## ZnF2 (110) surface, reaction Zn(CO)* + 2 F* → Zn vacancy + ZnF2(CO)(g) at a top Zn atom (originally bonded to 5 F), 1.65 nm² supercell
ωB97M-V//r²SCAN+rVV10 results
remark: not checked against measurements
desorption energy of the volatile etch product: 4.20 eV

## amorphous HfO2 film surface with an areal OH density of 6.7/nm², reaction O-H* + HfCl4 → O-HfCl3* + HCl at a full inhibitor layer of ethanethiol (bound by EtSH + OH* → C2H5S* + H2O; 3.3 per nm²), surface cell area 1.19 nm²
rev-vdW-DF2//r²SCAN+rVV10 results
remark: not checked against measurements; from a constrained structure, not a true saddle; one patch of a glass that a learned potential made
ΔE‡ relative to the separated reactants: -0.56 eV
transition-state energy relative to the adsorbed state: 0.58 eV
transition-state destabilization by the inhibitor (positive if raised), inhibited minus uninhibited surface at their respective best sites: 0.75 eV

## w-CoO(0001) with a bridging OH density of 5.7 × 10¹⁴ cm⁻² (Co native oxide model), reaction HfCl4 → HfCl3* + Cl* at a full inhibitor layer of acetic acid (bound by AcOH + OH* → C2H3O2* + H2O; 5.7 per nm²), less one molecule per cell,, surface cell area 1.40 nm²
optB88-vdW//r²SCAN+rVV10 results
remark: not checked against measurements; other bonds change too; this method nearly closes the oxide's gap
reaction energy from the separated reactants to the adsorbed products: -1.65 eV

## oxidative addition reaction RhCl(CO)2 + CH3CH2I → Rh(C2H5)ClI(CO)2 in the gas phase
transition-state theory with Eckart tunneling on CCSD(T)//ωB97X-D3(BJ) results
remark: the same calculation in ωB97M-V missed its lab check on rates; may be far slower at low pressure; backside and radical paths weren't searched; its basis overbinds saddles with such heavy atoms, so the barrier is probably too low
base-10 logarithm of the limiting high-pressure rate constant k∞ in cm³ molecule⁻¹ s⁻¹ at 100 °C: -15.4
base-10 logarithm of the limiting high-pressure rate constant k∞ in cm³ molecule⁻¹ s⁻¹ at 200 °C: -15.4
base-10 logarithm of the limiting high-pressure rate constant k∞ in cm³ molecule⁻¹ s⁻¹ at 300 °C: -15.3
base-10 logarithm of the limiting high-pressure rate constant k∞ in cm³ molecule⁻¹ s⁻¹ at 400 °C: -15.3

## the gas-phase ion-pair formation e⁻ + GeF4(OH2) → GeF4⁻ + H2O⁺ + e⁻
r²SCAN-D4//ωB97X-D3(BJ) results
remark: not checked against measurements
thermochemical threshold at 0 K: 11.14 eV

## corundum (alumina), chlorine–nitrogen defect pair (Cl(O)–N(O)), charge 0, C1 symmetry, local vibrational mode: the only one
r2SCAN results
remark: its lab check passed, but had no case like this
harmonic ¹⁴N → ¹⁵N isotope shift for the defect N atom: -21.9 cm^-1

## amorphous Si3N4 with surface densities of 4.3 NH2 and 4.3 NH per nm², reaction N-H* + Hf(NMe2)4 → N-Hf(NMe2)3* + HNMe2 (Hf(NMe2)4 = tetrakis(dimethylamido)hafnium) at a full inhibitor layer of acetic acid (bound by AcOH + NH2* → C2H3O2* + NH3; 4.3 per nm²), surface cell area 1.16 nm²
r²SCAN+rVV10 results
remark: not checked against measurements; its edge-sharing tetrahedra may be unusually reactive; one patch of a glass that a learned potential made; the slab has a lower form
ΔE‡ relative to the separated reactants: 0.44 eV
transition-state energy relative to the adsorbed state: 1.31 eV
transition-state destabilization by the inhibitor (positive if raised), inhibited minus uninhibited surface at their respective best sites: 1.35 eV
reaction energy from the separated reactants to the adsorbed products: -0.04 eV
reaction energy including product desorption, relative to the separated reactants: -0.22 eV

## the reaction CCHCHCHCHO* → CCHCHCHCO* + H* on Rh(211)
rev-vdW-DF2 results
carbon-hydrogen distance in the activated complex (bond being broken): 1.54 Å
transition-state imaginary-mode wavenumber with immobile slab atoms, sign dropped: 715 cm^-1
net adsorbate charge at the transition state from Bader analysis: -0.82 e
ZPE correction to the forward barrier: -0.16 eV

## wurtzite GaN with 8.33% Gd on the cation sublattice, (0001) film, εxx = εyy = 0%, single SQS cell (Ga44Gd4N48), single ferroelectric domain
PBEsol results
remark: the same calculation in r2SCAN+rVV10 missed its lab check
piezoelectric strain coefficient d33,f of a clamped thin film, normal to the film plane: 3.24 pm/V

## Mo substituting for Al at the Σ3 (112)[1-10] symmetric tilt grain boundary in CsCl-type RuAl, one solute atom per 0.87 nm²
r2SCAN results
remark: not checked against measurements; the host has moments that may be an artifact
free-surface minus interface segregation energy per solute atom (Rice-Wang, negative = embrittling), with the solute at its as-cleaved surface site: 1.05 eV
change in ideal work of separation per area, solute remaining where cleavage leaves it: 0.19 J/m2
solute segregation energy to the free surface of RuAl, substitutional bulk reference, no migration to another surface site after cleavage (negative favours segregation): 0.60 eV

## third transition state in the aqueous cleavage of the Si-O bond of Si(OH)3-OSi(OH)3 (a cluster model of SiO2) by acid hydrolysis with H3O⁺, 4 further explicit waters, etchant at 1 mol/L, associative path; at this point: H transfer
B3LYP-D4/C-PCM results
remark: a structure keeps a stray imaginary mode
Si-O bond distance (bond to the leaving group): 1.923 Å
abs(ν_imag): 540 cm^-1

## quartz (silica) in P3221, interstitial vanadium diffusion, path: the lowest for long-range travel along one line, charge +2
r2SCAN results
remark: the supercell may bias an open shell's anisotropy; not checked against measurements
migration energy Em at ΔV/V0 = -1.5% (hydrostatic): 0.544 eV
migration energy Em at ΔV/V0 = +1.5% (hydrostatic): 0.551 eV
Em at -2% biaxial (001) in-plane strain: 0.490 eV
Em at +2% biaxial (001) in-plane strain: 0.571 eV
Em under [100] uniaxial stress at -1% strain (most favourable orientation): 0.542 eV
Em under [100] uniaxial stress at +1% strain (most favourable orientation): 0.538 eV

## one H substituting for O in amorphous In-Ga-Zn oxide (In:Ga:Zn = 3:2:1), mean of the values at the individual sites
HSE06 (relaxed in HSE06) results
remark: a learned potential made the glass; not checked against measurements; in r2SCAN it would probably ionise first at some sites
minimum one-step migration barrier of H from a metal cation to a lattice oxygen, giving OH, in the +1 charge state: 1.29 eV
Ea,min of a single metal-to-metal H hop, q = +1: 1.59 eV

## 4H-silicon carbide, silicon–hydrogen defect pair (Si(C)–H(i)), 4H, q = +1, C site (4 × Si at 1.89 Å)
r2SCAN results
remark: such values missed their lab check
initial-state C 1s BE shift vs. the perfect crystal (avg. of 2 atoms, 2.7 Å from defect center): 0.47 eV
initial-state C 1s BE shift vs. the perfect crystal (avg. of 2 atoms, 2.8 Å from defect center): 0.48 eV
initial-state C 1s BE shift vs. the perfect crystal (avg. of 2 atoms, 3.2 Å from defect center): 0.51 eV
initial-state C 1s BE shift vs. the perfect crystal (avg. of 4 atoms, 3.6 Å from defect center): 0.47 eV
initial-state C 1s core-level binding energy shift relative to the pristine crystal for an atom 3.7 Å from the defect center: 0.38 eV

## gas-phase reaction Zr(NHiPr)(NMe2)3 → ZrH(NMe2)3 + HN=CMe2
transition-state theory on ωB97M(2)//PBE0-D3(BJ) results
remark: not checked against measurements; the saddle lies below the separated products
log10 of the high-pressure-limit rate constant in s⁻¹ at 200 °C: -3.4
log10 of the high-pressure-limit rate constant in s⁻¹ at 300 °C: -0.5
log10 of the high-pressure-limit rate constant in s⁻¹ at 400 °C: 1.5

## bare Cu(111), reaction C2H5S* + H2 → EtSH + H* at a full inhibitor layer of ethanethiol (bound by EtSH → C2H5S* + ½ H2; 6.1 per nm²), 1.48 nm² cell, gas at 10 Pa
transition-state theory on rev-vdW-DF2//r²SCAN+rVV10 results
remark: r2SCAN+rVV10 missed its lab check on layers' densities and losses; a higher saddle may lie on the way
log10(r_net / s⁻¹) per site at 150 °C, competing reactions neglected: -8.6
log10(r_net / s⁻¹) per site at 250 °C, competing reactions neglected: -6.4
log10(r_net / s⁻¹) per site at 350 °C, competing reactions neglected: -4.9
log10(r_net / s⁻¹) per site at 450 °C, competing reactions neglected: -3.8

## polar orthorhombic (Pca21) Hf0.5Zr0.5O2 with Y on 18.8% of the cation sites and compensating vacancies on 4.69% of the O sites, stress-free, one quasi-random Hf13Zr13Y6O61 cell
LDA results
remark: the polar phase is strongly distorted; a more distorted form of the stress-free polar phase is lower
orientationally averaged static dielectric constant, clamped cell: 30.4
ε11^S (static, a = long axis): 21.3
strain-clamped static dielectric constant εbb: 25.0
εcc(0) at fixed strain, c being the polar axis: 44.8

## aqueous-phase conversion of [Y(OH)2(H2O)5]⁺ to [Y(OH)3(H2O)4] with release of H⁺
PBE0-D3(BJ)/SMD//B3LYP-D4 with 12 explicit outer waters results
remark: the same calculation in ωB97M-V/SMD missed its lab check; the method's mean absolute error on like measurements is 2.2 log units
pK_a at 25 °C: 9.1

## clean Ru(0001), bis(ethylcyclopentadienyl)ruthenium adsorbed on a full inhibitor layer of diethyl disulfide (bound by Et2S2 → 2 C2H5S*; 2.5 per nm²), lateral cell area 1.57 nm², under 10 Pa of gas
transition-state theory on rev-vdW-DF2//r²SCAN+rVV10 results
remark: not checked against measurements; with estimated vibrations
log10 of the equilibrium fractional coverage by the intact molecule at 250 °C, ignoring reactions: -10.4

## gaseous W(vinyl)Cl5, name: pentachloro(vinyl)tungsten
ωB97X-D3(BJ) results
Hirshfeld charge q(W): 0.57 e
Hirshfeld charge of the vinyl ligand: -0.09 e
minimum Hirshfeld charge on a single Cl atom: -0.12 e
maximum Hirshfeld partial charge among the Cl atoms: -0.07 e

## splitting of surface-bound BN into adsorbed boron and nitrogen atoms on Si-terminated CoSi2(111)
rev-vdW-DF2 results
remark: the saddle has no imaginary mode on a rigid slab
boron-nitrogen distance in the activated complex (bond being broken): 2.68 Å
net adsorbate charge at the transition state from Bader analysis: -2.79 e
ZPE correction to the forward barrier: -0.05 eV

## cubic indium oxide, magnesium–vacancy defect pair (Mg(In)–v(In)), charge -1, spin 1/2, on the In site with 6 O at a mean 2.18 Å and the In site with 6 O at a mean 2.19 Å, about C1 symmetry, nucleus: O with 4 In at 2.16 to 2.26 Å, 3.61 Å from the atom with the most spin
HSE06 results
p contribution to the site's PAW-sphere spin magnetisation: 0.014 electrons

## La2PI2 in P-3m1, crystal structure from r2SCAN
r²SCAN+SOC + Boltzmann transport with a constant mean free path results
remark: the same calculation in r2SCAN missed its lab check; without dispersion, so weakly bound layers or chains may lie too far apart; so anisotropic that a polycrystal's value can lie far from the mean; numerically unsure, as it hardly conducts in one direction
ordinary low-field Hall coefficient RH for B ∥ a at 295 K (negative for electrons): -5.43 ×10⁻¹⁰ m³/C
normal Hall coefficient at 295 K in a weak magnetic field parallel to c (negative for n-type conduction): -10.2 ×10⁻¹⁰ m³/C
orientationally averaged weak-field ordinary Hall coefficient at 295 K: -7.01 ×10⁻¹⁰ m³/C

## amorphous In-Ga-Zn oxide (In:Ga:Zn = 1:1:2), In atom (neighbours O at 2.07, 2.08, 2.14 and 2.15 Å; nearest metal In at 3.00 Å; 2.8 Å from the defect) at an O vacancy holding one H (charge 0; as H on metal; the missing O was bonded to 3 In and 1 Zn; nearest metals Zn at 1.9 Å, In at 2.2 Å, In at 2.8 Å, In at 3.4 Å and Zn at 3.8 Å)
LAK on r²SCAN geometries results
remark: not checked against measurements; a learned potential made the glass; the isotropic part lacks core polarization; this form is never the stable one in HSE06
A_iso(¹¹⁵In): 181 MHz
A_min(¹¹⁵In) (hyperfine principal value of smallest magnitude): 148 MHz
¹¹⁵In hyperfine coupling tensor principal component (intermediate in magnitude): 150 MHz
¹¹⁵In hyperfine coupling tensor principal component (largest in magnitude): 246 MHz

## gas-phase reaction Mo(tBu)F5 → MoF5 + tBu
a collision-limit estimate on CCSD(T)//PBE0-D3(BJ) results
remark: not checked against measurements
log10 k∞ (s⁻¹), upper bound, 200 °C: 7.9
log10 k∞ (s⁻¹), upper bound, 300 °C: 10.1
log10 k∞ (s⁻¹), upper bound, 400 °C: 11.6

## amorphous Ga-Zn mixed oxide with a molar Ga-to-Zn ratio of 5:1, Ga atom (neighbours O at 1.82, 1.84, 1.86 and 1.89 Å; nearest metal Ga at 2.84 Å; 2.54 Å from the defect) at interstitial H (charge 0; as H on metal; nearest metals Ga at 2.0 Å, Ga at 2.1 Å, Ga at 2.3 Å, Ga at 2.5 Å and Ga at 3.0 Å)
HSE06 on r²SCAN geometries results
remark: a learned potential made the glass; this form is never the stable one in HSE06
spin-up minus spin-down s-electron count in the atomic PAW sphere: -0.002 electrons
p spin population ρp inside the atom's PAW sphere: -0.004 electrons
d component of the site-projected spin magnetisation (PAW sphere): -0.001 electrons

## Si2N2O in Cmc21, Ge on Si's site, charge -1, spin 1/2, about C1 symmetry, nucleus: N with 2 Si at 1.69 to 1.70 Å and 1 Ge at 1.89 Å, 1.89 Å from the atom with the most spin
HSE06 results
remark: this charge is never the stable one
isotropic hyperfine parameter A_iso of ¹⁴N: 25.2 MHz
axial part b of the ¹⁴N hyperfine interaction (A∥ = a_iso + 2b): 2.07 MHz
quadrupolar coupling constant CQ for nitrogen-14: -2.38 MHz
electric field gradient asymmetry parameter: 0.34
local spin population from Voronoi analysis: 0.046 electrons
site-projected net spin of s character (PAW sphere): 0.008 electrons

## InGaZnO4 in the amorphous phase, Ga atom (with a share of the trapped electrons; neighbours O at 1.89, 1.90 and 1.99 Å; nearest metal Zn at 2.58 Å; 1.32 Å from the defect) at an O vacancy (charge 0; the missing O was bonded to 2 Ga and 1 Zn; nearest metals Ga at 1.3 Å, Zn at 1.9 Å, Ga at 2.5 Å, Ga at 3.1 Å and Zn at 3.4 Å)
HSE06 on r²SCAN geometries results
remark: such values missed their lab check; a learned potential made the glass
⁷¹Ga quadrupole coupling C_Q (eQV_zz/h): -16.4 MHz
quadrupolar asymmetry parameter ηQ: 0.36

## gas-phase reaction Sn(tBu)(NMe2)3 + NH3 → Sn(tBu)(NH2)(NMe2)2 + HNMe2
PBE0-D3(BJ) results
transition-state imaginary wavenumber (magnitude): 1139 cm^-1
internuclear distance of the partially broken N-H bond in the activated complex: 1.328 Å
internuclear distance of the partially broken Sn-N bond in the activated complex: 2.228 Å
d(N-H) of the forming bond in the transition state: 1.248 Å
d(Sn-N) of the forming bond in the transition state: 2.335 Å

## an isolated pair of neutral Si and Mo atoms, lowest electronic state found, relative to the separate atoms
scalar-relativistic PBE0 results
remark: not checked against measurements
pair potential V(r) at r = 0.2 Å: 10742.0 eV
pair potential V(r) at r = 0.25 Å: 6581.2 eV
pair potential V(r) at r = 0.3 Å: 4298.3 eV
pair potential V(r) at r = 0.35 Å: 2972.7 eV
pair potential V(r) at r = 0.4 Å: 2142.9 eV
pair potential V(r) at r = 0.45 Å: 1551.3 eV

## amorphous In-Ga-Zn-O (In:Ga:Zn = 2:1:1), O atom (bonded to 2 In and 2 Zn at 2.00 to 2.44 Å), defect-free, melt-quenched sample 6
r2SCAN results
remark: such values missed their lab check; a learned potential made the glass
oxygen-17 quadrupolar coupling C_Q: 3.34 MHz
quadrupolar asymmetry parameter ηQ: 0.77

## solid C4H9F3Si (SMILES C[Si](C)(C)C(F)(F)F), molecular solid, P21/m, 2 f.u. per primitive cell
rev-vdW-DF2 results
remark: this method missed its lab check on differences between like compounds
ΔZPE of sublimation: -2.8 kJ/mol